First-principles data

Task: estimate the DFT (PBEsol) result for the (11-20) surface of B4PAsSb2 (space group R3m) (3.5 Å film).
Answer: ionization energy 5.3 eV

Q: What does PBEsol+D3(BJ) give for the (100) surface plane of AgCl₃Na₂ (space group Immm) (7.9 Å film)?
A: The electron affinity is 3.0 eV.